Calculated properties

- Y2Co3Ge (space group R-3m), neutral Y vacancy defect, 24 atoms/cell: HSE (remark: doubtful: the cells may be in different spin or electronic states, so their differences needn't come from the stated change) density of states within about 0.4 eV of the Fermi level 0.376 states/eV per atom
- Ta2TiC3 (space group P-3m1), neutral C vacancy defect (site 3 of 4), 48 atoms/cell: r2SCAN+SOC density of states within about 0.4 eV of the Fermi level 0.299 states/eV per atom
- Zr3SiN (space group Cmcm): r2SCAN+SOC density of states within about 0.4 eV of the Fermi level 0.448 states/eV per atom
- Hf4ZnN2S (space group P-6m2), neutral N self-interstitial, 32 atoms/cell: r2SCAN+D3(BJ)-ATM density of states within about 0.4 eV of the Fermi level 0.271 states/eV per atom